Computed values

Within rev-vdW-DF2, RuH2(PF3)4/RuAl(100) (Al termination, C2H5 precoverage 4.3 nm⁻²) (1.61 nm² cell) (remark: an adsorbed state may be short-lived; only a state on top of the layer, and a chemisorbed one may have been missed) is found to have a maximum Ru–P bond distance in the adsorbate of 2.26 Å, a maximum F–P bond distance in the adsorbate of 1.58 Å and an adsorbate Ru–H bond length of 1.65 Å.